We ran HSE06 on r2SCAN geometries on an O atom (bonded to 2 In, 1 Ga and 1 Zn; 3.82 Å from the defect) at an O vacancy holding one H (charge -1; as H on metal; the missing O was bonded to 3 In; nearest metals In at 2.1 Å, In at 2.6 Å, In at 2.6 Å, Ga at 2.6 Å and Ga at 3.1 Å) in amorphous In-Ga-Zn oxide (In:Ga:Zn = 2:1:3) (remark: such values missed their lab check; a learned potential made the glass; the structure isn't a minimum in HSE06; it may ionize in a larger cell; metals trap two of the electrons, and in HSE06 such forms are almost never as stable as charge +1) and found that its C_Q(¹⁷O) is 1.80 MHz.

We ran LAK on r2SCAN geometries on SnO$_{2}$ (P42/mnm) with a substitutional tellurium concentration of 1.1×10²¹ cm⁻³ (4.17% of the tin positions) (periodic dopants in the neutral charge state, lattice vectors of the r2SCAN-relaxed undoped host, spin-orbit effects omitted) (remark: not checked against measurements) and found that its ⟨E⟩ of the Te p level in the conduction band w.r.t. the valence band top is 5.42 eV, its bottom of the Te p level in the conduction band (above the valence band edge) is 5.15 eV, its upper edge of the Te p band in the conduction band, relative to the VBM is 5.52 eV, its occupancy of the Te-derived p level in the CB is 0.0 % and its share on Te of the Te p level in the conduction band is 41 %.